At the r²SCAN level, intermetallic Zr2AgCd in P4mm shows a bulk modulus of 104 GPa.
According to r²SCAN, the lithium gold oxide Li3AuO3 in P42/mnm has a bulk modulus of 82 GPa.